{"formula": "(0 0 1) HgK2Te2 surface", "sg": "C2/m, No. 12", "case": "d_slab = 8.4 Å", "xc": "HSE06", "electron affinity (EA) [eV]": 1.9}
{"formula": "MnAg3F7", "case": "(010) surface slab, about 11 Å thick, orientation given in the ordered crystal's axes, with sodium in place of the outermost silver", "xc": "r²SCAN", "net magnetic moment μ [μ_B/atom]": 0.3}
{"formula": "Ti10VSb5", "sg": "C2", "case": "neutral Sb vacancy (next to 10 Ti), 32-atom cell", "xc": "r²SCAN", "mean radial shift ⟨Δr⟩ of the defect's first neighbours (negative if inward) [Å]": -0.150, "largest atomic shift in the host crystal [Å]": 0.857}
{"formula": "CrCu2Se4", "sg": "I-42m, No. 121", "case": "2D sheet, 2-layer-thick film", "xc": "HISS", "electron affinity (EA) [eV]": 4.4}
{"formula": "Mo6Nb", "sg": "C2/m, No. 12", "xc": "PBEsol", "theoretical energy gap [eV]": 0.0}
{"formula": "Y2Hf2N3", "sg": "C2/m", "case": "(001) surface, 16.4 Å film", "xc": "r2SCAN+SOC", "electronic density of states near the Fermi level (within about 0.2 eV) [states/eV per atom]": 0.412}
{"formula": "Ag5Pd4", "sg": "I4/mmm, No. 139", "xc": "PET-OMAD-S (machine-learned potential)", "C44 [GPa]": 69.56, "Poisson's ratio (Voigt–Reuss–Hill average)": 0.358, "polycrystalline longitudinal sound velocity [km s⁻¹]": 4.253, "transverse wave speed c_T in a polycrystalline solid [km s⁻¹]": 2.002, "θ_D from elastic constants [K]": 268.3}
{"formula": "(1 0 0) PtIrTiMg surface", "sg": "I-4m2, No. 119", "case": "d_slab = 8.3 Å", "xc": "r2SCAN+SOC", "electronic density of states near the Fermi level (within about 0.2 eV) [states/eV per atom]": 0.690}
{"formula": "Tl2SrO2", "sg": "R-3m, No. 166", "case": "2D sheet, 1-layer slab", "xc": "HSE06+D3", "cleavage energy E_cl [J m⁻²]": 0.3}
{"formula": "AlFe2Hf", "sg": "P4/mmm, No. 123", "case": "neutral Hf_Al defect, vs. pure elements, 32 atoms/cell", "xc": "SevenNet-0 (machine-learned potential)", "ΔE_f [eV]": 0.1}
{"formula": "AlCu4Au5", "sg": "P4/mmm, No. 123", "case": "Pd_Au defect (next to 2 Au and 8 Cu), 1-in-20 replacement", "xc": "PBEsol", "substitutional energy [eV]": -0.2}
{"formula": "PtY5Te4", "sg": "Fmmm, No. 69", "case": "Lu_Y defect (next to 6 Te), 1-in-15 replacement", "xc": "r²SCAN", "substitutional energy [eV]": 0.5}
{"formula": "PtFeCr2Zr8", "sg": "C222, No. 21", "xc": "optPBE-vdW", "net magnetic moment μ [μ_B/atom]": 0.0}
{"formula": "(11-20) ScLuLa2O6 surface", "sg": "P-6m2, No. 187", "case": "d_slab = 3.8 Å", "xc": "HSE06", "electron affinity (EA) [eV]": 1.6}
{"formula": "Sn3Si13", "sg": "Pm, No. 6", "case": "Bi_Sn defect (site 2 of 3), 1-in-6 replacement", "xc": "PET-OMat-S (machine-learned potential)", "substitutional energy [eV]": 0.9}
{"formula": "(10-10) SnPtY surface", "sg": "P-62m, No. 189", "case": "d_slab = 19.3 Å", "xc": "HSE06", "WF [eV]": 3.2}
{"formula": "W2NiCoP4", "sg": "P-3m1, No. 164", "case": "neutral V_Ni defect, 32-atom supercell", "xc": "HISS", "electronic density of states near the Fermi level (within about 0.4 eV) [states/eV per atom]": 0.220}
{"formula": "BiIn2Ag9", "sg": "P4/mmm, No. 123", "case": "neutral V_Ag defect (site 1 of 4), 24-atom supercell", "xc": "HSE06", "electronic density of states near the Fermi level (within about 0.4 eV) [states/eV per atom]": 0.283}
{"formula": "CoLa", "sg": "P21/m, No. 11", "xc": "HSEsol", "cell volume per atom [Å^3/atom]": 22}
{"formula": "TaS4", "sg": "C2/c", "case": "I substituting for S (site 4 of 4), 1 in 32", "xc": "r2SCAN+D3(BJ)", "cell parameter a [Å]": 13.04, "lattice constant b [Å]": 10.81, "lattice parameter c [Å]": 7.032, "average distance from the dopant site to its nearest neighbor [Å]": 2.862, "ΔV_atom/V_atom [%]": 2.979}
{"formula": "RbSb", "sg": "P212121", "case": "(001) surface, 6.4 Å film", "measured": "bulk RbSb (P212121): band gap 0.88 eV", "xc": "PBEsol", "theoretical energy gap [eV]": 0.8}
{"formula": "(0 1 0) GaCdCuS3 surface", "sg": "Cm, No. 8", "case": "d_slab = 5.7 Å", "xc": "HSE12s", "electron affinity (EA) [eV]": 3.6}
{"formula": "CrCa3N3", "sg": "Cmcm, No. 63", "xc": "TASK", "electronic density of states near the Fermi level (within about 0.4 eV) [states/eV per atom]": 0.139, "spin polarization P close to the Fermi level [%]": 84.11}
{"formula": "CuLaO3", "sg": "Imma, No. 74", "case": "neutral O_i defect, 40-atom supercell", "xc": "r²SCAN", "electronic density of states near the Fermi level (within about 0.4 eV) [states/eV per atom]": 0.362}
{"formula": "TiTeSe2", "sg": "Pm, No. 6", "xc": "r2SCAN+D3(BJ)", "enthalpy of formation [eV/atom]": -0.8}
{"formula": "InScN2", "sg": "P-4m2, No. 115", "case": "neutral In_Sc defect, 32-atom supercell", "xc": "PBEsol", "theoretical largest gap near E_F [eV]": 1.251, "theoretical HOMO-LUMO gap [eV]": 1.251}
{"formula": "Ti3C2O", "sg": "C2/m, No. 12", "case": "Sn_Ti defect (site 1 of 2), 1-in-18 replacement", "xc": "OFR2", "remark": "doubtful: it includes the strain energy of another functional's geometry", "substitutional energy [eV]": 6.1}
{"formula": "(1 0 0) Ir2LaB2C surface", "sg": "I4/mmm, No. 139", "case": "d_slab = 5.8 Å", "xc": "vdW-DF-cx", "WF [eV]": 4.0}
{"formula": "Mo4V", "sg": "R-3m, No. 166", "case": "Nb_V defect, 1-in-7 replacement", "xc": "HSE06", "substitutional energy [eV]": 0.2}
{"formula": "Au6Pd2Sr7Ba", "sg": "Fmm2, No. 42", "xc": "r²SCAN", "average bond length from Ba to its 7 closest atoms [Å]": 3.349}
{"formula": "ruthenium monoboride", "sg": "P-6m2, No. 187", "case": "In_Ru defect, 1-in-18 replacement", "xc": "r²SCAN", "remark": "doubtful", "substitutional energy [eV]": 4.0}
{"formula": "SnGeS2Se2", "sg": "Cm, No. 8", "case": "2D sheet, 4-layer-thick film", "xc": "HSE06+D3", "remark": "doubtful", "electron affinity (EA) [eV]": 5.2}